First-principles data

TiCo2Pt (space group P4/mmm) | LDA | average DOS within approximately ±0.4 eV of the Fermi level 1.076 states/eV per atom
Ti2MoC2Si (space group P3m1), Ge on the Si site (6-fold site), substituted fraction x = 1/8 | PBEsol (remark: doubtful: the cells may differ in a second way, such as a distortion that only some of them made, so their differences needn't come from the stated change) | substitution energy 0.12 eV
La8Ge5Bi (space group I-4), neutral La monovacancy (10-fold site), 28-atom supercell | rev-vdW-DF2 (remark: doubtful: the average over energy may be far from the value at the Fermi level itself, and can even change the other way) | average DOS within approximately ±0.4 eV of the Fermi level 0.653 states/eV per atom
Mn2CoAl (space group F-43m), Au on the Co site, substituted fraction x = 1/8 | PBEsol (remark: doubtful: the moment doesn't fit the electron count, so bands are partly filled on this k-mesh) | total spin moment ms of the cell 17.68 μB | largest local spin magnetic moment μ_spin 2.524 μB
Ru4SbAs3S4 (space group P1) | PET-OMAD-S (machine-learned potential) | bulk elastic modulus 150 GPa
La3AlO (space group Pm-3m) | PBEsol | V/N 24.5 A^3/atom
NaPbIrH6 (space group F-43m) | OFR2 (remark: doubtful: it includes the strain energy of another functional's geometry) | enthalpy of formation -0.19 eV atom⁻¹
Sc6Ir5Pt (space group Cmmm) | vdW-DF2 | average DOS within approximately ±0.4 eV of the Fermi level 0.410 states/eV per atom